DFT results

compound, system, functional, remark, result
gaseous SiMe2(hfac), name: (hexafluoroacetylacetonato)dimethylsilicon, ωB97M-V//ωB97X-D3(BJ), not checked against measurements, adiabatic IP 7.06 eV
amorphous La2Si2O7, "one Ne atom, at one cell's bottleneck, centred 1.87 Å from the nearest atom of the undisturbed glass, closest contact Ne to O 2.37 Å", PBE0-D3(BJ) on r2SCAN+rVV10 geometries, "not checked against measurements; a learned potential made the glass; bonds of the glass change; the gas only turns or shifts at the saddle; counted from a lower form of the glass; a structure isn't fully relaxed; the top is approximate, as no saddle converged", migration barrier from the lowest-energy site to the highest saddle point on the most favorable path through the glass 1.47 eV
"Ti(NMe2)4 adsorbed on Si(110), with one H on each top Si atom", "molecular adsorption, coverage 0.80 nm⁻²", HSE06-D3//r2SCAN+rVV10, not checked against measurements, "E_slab+ads − E_slab − E_ads,free -0.68 eV"
2H-MoS2 (P63/mmc) with Sn on 4.17% of the Mo sites (7.7×10²⁰ cm⁻³), "bulk layered crystal, periodic array of neutral dopants, at the undoped r2SCAN+rVV10 lattice, site symmetry mm2, no spin-orbit coupling", LAK on r2SCAN+rVV10 geometries, "not checked against measurements; another form is close in energy, and other methods may prefer it", "height of the K conduction valley above the conduction band minimum, undoped host 0.039 eV; Δ(E_K − E_CBM) of the conduction valley at K on doping 0.058 eV"